Computed values

When the Sn3BiTe4 (10-10) surface (R-3m) (6.6 Å film) is calculated with HSE06, the near-Fermi-level density of states (DOS, window half-width ≈ 0.2 eV) is 0.208 states/eV per atom.

When the (010) surface of Ba2IrO3 (Immm) (6.0 Å film) is calculated with r2SCAN+D3(BJ), the near-Fermi-level density of states (DOS, window half-width ≈ 0.2 eV) is 0.533 states/eV per atom.